{"compound": "imidazole adsorbed on α-cristobalite SiO2(101) with 4.9 single silanols per nm²", "system": "coverage 0.61 per nm², intact", "method": "r²SCAN+rVV10", "remark": "this method missed its lab check", "adsorption energy (negative if bound) [eV]": -1.08}